Calculated properties

## hydroxylated rutile SnO2(110) at terminal and bridging OH coverages of 4.7 and 4.7 per nm², reaction O-SnMe3* + H2O → O-SnMe2(OH)* + CH4 (co-reactant's ligand exchange; following O-H* + SnMe4 → O-SnMe3* + CH4; the grafted Sn is bonded to one O of the surface), 1.29 nm² cell
r2SCAN+rVV10 results
remark: other bonds change too; sensitive to the slab's thickness
length of the new Sn-O bond in the product: 1.99 Å
length of the new H-O bond in the product: 1.04 Å